Calculated properties

Formula; Space group; System; Theory; Remark; Surface energy [J/m²]
trigonal Ga2Pt3Si4; P-3m1, no. 164; (0001) surface; r2SCAN meta-GGA; -; 1.01
cubic W7Ta; Im-3m, no. 229; (211) surface; r2SCAN meta-GGA; -; 3.71
MgNiGe2O6; C2/c; (110) surface; r2SCAN meta-GGA; -; 0.99
Ta4Nb3WSi16; P222; (111) surface; r2SCAN meta-GGA; -; 1.96
cubic MoCaBa2O6; Fm-3m, no. 225; (100) surface; r2SCAN meta-GGA; -; 1.00
MnCoB2; Amm2; (001) surface; r2SCAN meta-GGA; -; 2.23
rhombohedral Sc2CuAsS2; R3m, no. 160; (01-15) surface; r2SCAN+rVV10; -; 0.76
ZnInAsTe; Cc; (010) surface; r2SCAN+rVV10; -; 0.54
2H-tantalum disulfide; -; (0001) surface; r2SCAN+rVV10; -; 0.19
orthorhombic Sn2PtCa; Immm, no. 71; (101) surface; r2SCAN meta-GGA; -; 0.78
Sc2NiGa; Fm-3m; (110) surface; r2SCAN meta-GGA; -; 1.27
Cd8Sb2Te5; C2/c; (11-1) surface; r2SCAN+rVV10; may be polar; 0.43
tetragonal Cu2NaSbS4; I-4, no. 82; (110) surface; r2SCAN+rVV10; may be polar; 0.47
hexagonal SnMgNa2; P63/mmc, no. 194; (0001) surface; r2SCAN meta-GGA; -; 0.25
Heusler AlHfCu2; -; (211) surface; r2SCAN meta-GGA; -; 1.97
tetragonal Sc3InAs4O16; P-4m2, no. 115; (112) surface; r2SCAN meta-GGA; -; 1.55